{"compound": "the reaction Ru(cyclo[CH2CHCHCHCHCH])(CO)3* → Ru(CO)3* + cyclo[CH2CHCHCHCHCH]* on Ru(10-11)", "method": "r²SCAN+rVV10//rev-vdW-DF2", "remark": "the same calculation in rev-vdW-DF2 missed its lab check; an adsorbate's ring lies on the surface, and has nearly left its metal; the barrier may be too low, as DFT didn't follow the whole path; the barrier may be far too high, as the path may not begin at the reactant's lowest pose", "activation barrier from the adsorbed reactant [eV]": 0.60}
{"compound": "the reaction CHCHCHC* → CCHCHC* + H* on Ir(100)", "method": "r²SCAN+rVV10//rev-vdW-DF2", "remark": "the same calculation in rev-vdW-DF2 missed its lab check", "activation barrier from the adsorbed reactant [eV]": 0.51}
{"compound": "the reaction Ti(N(CH3)2)2(NH2)(Cp)* → Ti(HN(CH3)2)(N(CH3)2)Cp(NH)* on N/Ti-terminated TiN(100)", "method": "r²SCAN+rVV10//rev-vdW-DF2", "remark": "the same calculation in rev-vdW-DF2 missed its lab check; further bonds break past the saddle", "activation barrier from the adsorbed reactant [eV]": 1.70}
{"compound": "reaction Hf(N(CH3)2)Cp(NH)* → Hf(HN(CH3)2)CpN* on Hf/N-terminated HfN(100)", "method": "RPBE//rev-vdW-DF2", "activation barrier from the adsorbed reactant [eV]": 2.46}
{"compound": "the reaction SiBr2CH3* → SiBrCH3* + Br* on Si-terminated ZrSi2(021) (axes c < a < b)", "method": "r²SCAN+rVV10//rev-vdW-DF2", "remark": "the same calculation in rev-vdW-DF2 missed its lab check; the saddle has no imaginary mode on a rigid slab; further bonds break past the saddle", "activation barrier from the adsorbed reactant [eV]": 0.44}
{"compound": "reaction NiCp2* → Ni(cyclo[CCHCHCHCH])(Cp)* + H* on Ni/Si-terminated NiSi(111) precovered with 7.8 Ni per nm²", "system": "supercell area of 1.54 nm²", "method": "r²SCAN+rVV10//rev-vdW-DF2", "remark": "the same calculation in rev-vdW-DF2 missed its lab check on clean surfaces' barriers; an adsorbate's ring lies on the surface, and has nearly left its metal; the barrier may be far too high, as the path may not begin at the reactant's lowest pose", "activation barrier from the adsorbed reactant [eV]": 1.39}
{"compound": "dissociation of SiH3CH3* into CH3* and SiH3* on the Si-terminated Mo3Si(110) slab precovered by N(CH3)2 at 3.7 per nm²", "system": "supercell area of 1.35 nm²", "method": "r²SCAN+rVV10//rev-vdW-DF2", "remark": "the same calculation in rev-vdW-DF2 missed its lab check on clean surfaces' barriers; the layer rearranges into a higher form than its reference, and a lower one may exist; the search may have missed a lower arrangement of the layer", "activation barrier from the adsorbed reactant [eV]": 1.20, "reverse activation barrier from the separately adsorbed products [eV]": 0.43, "energy of the transition state relative to the gas-phase reactant [eV]": -0.05, "energy of the transition state less that on the clean surface, both relative to the gas [eV]": 0.61}
{"compound": "N2H4* → NH2NH* + H* on Mo(110) precovered with 1.8 CH2CHCHCH2/nm²", "system": "supercell area of 1.12 nm²", "method": "r²SCAN+rVV10//rev-vdW-DF2", "remark": "the same calculation in rev-vdW-DF2 missed its lab check on clean surfaces' barriers; the layer has a lower arrangement that the search missed", "activation barrier from the adsorbed reactant [eV]": 0.50, "reverse activation barrier from the separately adsorbed products [eV]": 2.06, "energy of the transition state less that on the clean surface, both relative to the gas [eV]": 0.28}